| Formula | Symmetry | Theory | Mean atomic volume [A^3/atom] |
|---|---|---|---|
| V6SbP | F4132, no. 210 | DFT (r2SCAN) | 13.5 |